Simulation summary

Within SG4, Ba3Mg3Au6Zn2Cd (C2, #5) (remark: doubtful: it includes the strain energy of another functional's geometry) is found to have a formation enthalpy of -0.48 eV/atom.
AuCuF6 (C2, #5) was studied in DFT-PBEsol, where its atomic volume equals 12.4 A^3/atom.
Within DFT-HSE06, the (100) surface of Ti3GaN (P4/mbm) (8.5 Å film) (remark: doubtful: it includes the strain energy of another functional's geometry) is found to have a surface energy of 2.27 J m⁻².
Within DFT (LDA), BaAg2InSe4 (I-42m, #121) (remark: doubtful: the average over energy may be far from the value at the Fermi level itself, and can even change the other way) is found to have an average DOS within approximately ±0.4 eV of the Fermi level of 0.289 states/eV per atom.
Within MS1, a (110)-oriented film of SrTl (about 8 Å thick, with Li for the outermost Sr) is found to have an average DOS within approximately ±0.2 eV of the Fermi level of 0.691 states/eV per atom.
Cs2PbF6 (P-3m1, #164) was studied in DFT-PBEsol (remark: doubtful), where its calculated largest E_g near the Fermi energy equals 4.117 eV.
Within r²SCAN+D3(BJ)-ATM, the (110) surface of TiCu2Ga (Fm-3m) (8.4 Å film) is found to have an average DOS within approximately ±0.2 eV of the Fermi level of 0.539 states/eV per atom.
Within PET-OMat-S (machine-learned potential), neutral Cu on the Ni site (site 1 of 2) in Ni2CuAl3 (P2_1/m, #11) (24-atom cell, from the pure elements) is found to have a defect formation enthalpy ΔH_f of 0.92 eV.
Neutral P on the Al site (site 3 of 3) in ordered In0.25Al0.75P0.75As0.25 (Cm, #8) (48-atom cell, from the pure elements) was studied in DFT-r2SCAN, where its defect formation enthalpy ΔH_f equals 3.34 eV.
Within rev-vdW-DF2, Mg4RhPd2Au (R-3m, #166) is found to have a calculated band gap of 0.00 eV.
Within WC, Ca2GaSi (Amm2, #38) is found to have a calculated band gap of 0.00 eV.
Within TM, Cd8PS5Te2 (P-42m, #111) (far pair) (remark: doubtful) is found to have a net magnetic moment of the simulation cell (spin only) of 0.462 μ_B and a largest on-site spin moment of 0.106 μ_B.
S incorporated on the Se sublattice in a sheet of CoSe (1 in 18) was studied in DFT (LDA), where its calculated occupied-unoccupied gap equals 0.000 eV.
Within MEAM (force field), Mn2Fe (C2/m, #12) (remark: without LO-TO splitting) is found to have an ω_max(Γ) of 241 cm^-1.
Within DFT-PBEsol, Pb substituting for Mg (12-fold site) in Mg2Si (Pnma) (1 in 16) is found to have an average DOS within approximately ±0.4 eV of the Fermi level of 0.253 states/eV per atom.
Rh2NiZn3 (P-3m1, #164) was studied in DFT-PBEsol, where its elastic stiffness constant C33 equals 352.0 GPa, its elastic stiffness constant C44 equals 62.42 GPa, its polycrystalline Poisson's ratio ν (Hill average) equals 0.328, its polycrystalline longitudinal sound velocity equals 5.365 km s⁻¹, its speed of sound (shear waves, polycrystal) equals 2.712 km s⁻¹ and its Debye characteristic temperature from elastic data equals 388.6 K.
Within DFT-PBEsol, BiMnSe3 (1 0 0) (P2_1/m, #11) (12.0 Å film) is found to have a work function Φ of 4.84 eV.
Within DFT-r2SCAN, a neutral Cd vacancy in CdIn2S2Se2 (C2) (35-atom cell) is found to have a net magnetic moment of the simulation cell (spin only) of 2 μ_B and a largest on-site spin moment of 0.401 μ_B.
Ca incorporated on the Mo sublattice in cubic perovskite BaMoO3 (1 in 8) was studied in DFT-PBEsol, where its average DOS within approximately ±0.4 eV of the Fermi level equals 0.329 states/eV per atom.
HfNbAg (P4/nmm, #129) was studied in HSEsol, where its average DOS within approximately ±0.2 eV of the Fermi level equals 0.634 states/eV per atom.
NiAlS2 (1 1 0) (I-42d, #122) (3.7 Å film) was studied in DFT (LDA), where its work function Φ equals 5.26 eV.
Within DFT-PBEsol, ordered CoIn0.2Al0.8 (1 0 1) (P4/mmm, #123) (11.1 Å film) is found to have a magnetization M of 0.19 μB/atom.
Ag5Cu4 (P-3m1, #164) was studied in DFT-PBEsol, where its calculated band gap equals 0.00 eV.
Ag2MnSnBr6 (R-3, #148) was studied in DFT-HSE06, where its atomic volume equals 29.3 A^3/atom.
A neutral Rh-site vacancy in IrRh (Pmmn, #59) (32-atom cell, Ir-rich) was studied in MACE-MPA-0 (machine-learned potential), where its defect formation enthalpy ΔH_f equals 1.88 eV.
Within rev-vdW-DF2, Ti incorporated on the Zr sublattice (next to 12 Al, 3 Y and 1 Zr) in YZr3Al8 (P3m1, #156) (16.7% Ti) is found to have an average DOS within approximately ±0.4 eV of the Fermi level of 0.442 states/eV per atom.
P incorporated on the Se sublattice (site 2 of 3) in ordered GaTe0.125Se0.375S0.5 (P1, #1) (1 in 6) was studied in r²SCAN+D4+SOC (remark: doubtful: it includes the strain energy of another functional's geometry), where its energy of substitution equals 1.63 eV.
Within DFT-HSE06, a sheet of MoTe2 (P-6m2) (4 layers) is found to have an ionization potential of 5.12 eV. When MoTe2 (P63/mmc) is measured, the ionisation energy is 4.9 eV ((0001) face, photoemission).
P substituting for Te in Hf3Te (P1) (1 in 8) was studied in GAM (remark: doubtful: it includes the strain energy of another functional's geometry), where its energy of substitution equals -1.63 eV.
The (101) surface of SrRuZnP (P4/nmm) (11.1 Å film) was studied in DFT-PBEsol, where its work function Φ equals 3.65 eV.
ZrMoGe (0 0 1) (Pnma, #62) (12.4 Å film) was studied in DFT-r2SCAN, where its surface energy equals 2.29 J m⁻².
Within DFT-PBEsol, a neutral Rh-site vacancy in NbRh2Zn (I4/mmm, #139) (32-atom cell) is found to have an average DOS within approximately ±0.4 eV of the Fermi level of 0.468 states/eV per atom.